[r2SCAN meta-GGA] Mn1 O8 Tc2 Tl1 (space group C2/m): DOS at the Fermi level (SOC included) = 0.41 per eV per atom
[r2SCAN meta-GGA] Ta6NbAl (space group Pm-3): DOS at the Fermi level (SOC included) = 0.73 per eV per atom, atomization energy per atom with SOC = 6.96 eV/atom
[r2SCAN meta-GGA] Hf2 Pd2 Zr1 (space group P4/mbm): DOS at the Fermi level (SOC included) = 0.78 per eV per atom
[r²SCAN+rVV10] Cr2TaS6 (space group C2/m): DOS at the Fermi level (SOC included) = 0.30 per eV per atom, atomization energy per atom with SOC = 4.70 eV/atom
[r²SCAN+rVV10] Ag1 Bi1 Sr1 (space group Pnma): DOS at the Fermi level (SOC included) = 0.05 per eV per atom
[r²SCAN+rVV10] Au2 Bi2 Sb1 (space group R-3m): DOS at the Fermi level (SOC included) = 0.48 per eV per atom
[r2SCAN meta-GGA] Co6 Ni5 Pt1 (space group Immm): DOS at the Fermi level (SOC included) = 0.68 per eV per atom, atomization energy per atom with SOC = 4.68 eV/atom
[r2SCAN meta-GGA] In2 Ir1 Pt2 Sn1 Y3 (space group Amm2): DOS at the Fermi level (SOC included) = 0.61 per eV per atom
[r²SCAN+rVV10] Au2 Ba1 In1 Se4 (space group I222): DOS at the Fermi level (SOC included) = 0.31 per eV per atom
[r²SCAN+rVV10] HfNb2Se6 (space group C2/m): DOS at the Fermi level (SOC included) = 0.30 per eV per atom
[r2SCAN meta-GGA] Sr2Ir3InSn4 (space group P-4m2): DOS at the Fermi level (SOC included) = 0.59 per eV per atom
[r2SCAN meta-GGA] Cu1 Pt3 Sc4 (space group Pm): DOS at the Fermi level (SOC included) = 0.55 per eV per atom, atomization energy per atom with SOC = 5.48 eV/atom
[r2SCAN meta-GGA] Ni8 Te1 (space group I4/mmm): DOS at the Fermi level (SOC included) = 1.12 per eV per atom
[r2SCAN meta-GGA] Ce2 Li3 Se6 Th1 (space group C2/m): DOS at the Fermi level (SOC included) = 0.57 per eV per atom
[r²SCAN+rVV10] La6Sb3Se2S (space group C2/m): DOS at the Fermi level (SOC included) = 0.43 per eV per atom
[r2SCAN meta-GGA] Au6 Cu1 Ga1 (space group I4/mmm): DOS at the Fermi level (SOC included) = 0.26 per eV per atom
[r2SCAN meta-GGA] Au2 Pd6 Ti1 (space group Fmmm): DOS at the Fermi level (SOC included) = 0.44 per eV per atom
[r2SCAN meta-GGA] Au1 Ga1 Y1 (space group Pnma): DOS at the Fermi level (SOC included) = 0.39 per eV per atom
[r2SCAN meta-GGA] Cu2 Ir1 Ni6 (space group C2/m): DOS at the Fermi level (SOC included) = 1.12 per eV per atom, atomization energy per atom with SOC = 4.51 eV/atom
[r2SCAN meta-GGA] Cu2 Mg4 Pt1 (space group R-3m): DOS at the Fermi level (SOC included) = 0.35 per eV per atom, atomization energy per atom with SOC = 3.12 eV/atom
[r2SCAN meta-GGA] B1 Ca1 Ni3 Pt1 (space group P6/mmm): DOS at the Fermi level (SOC included) = 0.38 per eV per atom, atomization energy per atom with SOC = 4.97 eV/atom
[r²SCAN+rVV10] Ir1 Te2 (space group C2): DOS at the Fermi level (SOC included) = 0.26 per eV per atom
[r2SCAN meta-GGA] Al1 Pu2 Rh3 (space group R-3m): DOS at the Fermi level (SOC included) = 0.65 per eV per atom
[r2SCAN meta-GGA] Mo1 Ta1 (space group P4/nmm): DOS at the Fermi level (SOC included) = 0.63 per eV per atom
[r²SCAN+rVV10] NiZr2Te4 (space group Cm): DOS at the Fermi level (SOC included) = 0.14 per eV per atom
[r2SCAN meta-GGA] Ca3 In2 Sn3 (space group Cmcm): DOS at the Fermi level (SOC included) = 0.52 per eV per atom
[r2SCAN meta-GGA] Au2 Ca1 Y2 (space group P4/mbm): DOS at the Fermi level (SOC included) = 0.90 per eV per atom
[r2SCAN meta-GGA] Nb1 Pt5 Zn1 (space group P4/mmm): DOS at the Fermi level (SOC included) = 0.37 per eV per atom, atomization energy per atom with SOC = 5.35 eV/atom
[r2SCAN meta-GGA] Na3Cr2PaSe6 (space group C2/m): DOS at the Fermi level (SOC included) = 0.29 per eV per atom
[r2SCAN meta-GGA] Al1 Au2 Sc3 (space group P4/mmm): DOS at the Fermi level (SOC included) = 0.51 per eV per atom
[r2SCAN meta-GGA] Ge2 Ir2 Sr1 (space group I4/mmm): DOS at the Fermi level (SOC included) = 0.24 per eV per atom
[r2SCAN meta-GGA] Eu1 O4 Te1 (space group P2): DOS at the Fermi level (SOC included) = 0.72 per eV per atom